Within PBEsol on rescaled r2SCAN geometries, the V_Si–C complex in TiSi₂ (Cmcm) (lowest-energy Si site) (remark: not checked against measurements) is found to have a log10 of the vacancy concentration per host atom required to trap 50% of the C at 100 °C of -19.7, a log10 of the vacancy concentration per host atom required to trap 50% of the C at 400 °C of -11.4 and a log10 of the vacancy concentration per host atom required to trap 50% of the C at 800 °C of -7.5.
C trapped at a vacancy of Al in Ni2Al3 (P-3m1) (the lowest of the inequivalent Al sites) was studied in PBEsol on rescaled r2SCAN geometries (remark: not checked against measurements), where its log10 of the vacancy concentration per host atom required to trap 50% of the C at 100 °C equals -24.0, its log10 of the vacancy concentration per host atom required to trap 50% of the C at 400 °C equals -13.6 and its log10 of the vacancy concentration per host atom required to trap 50% of the C at 800 °C equals -8.7.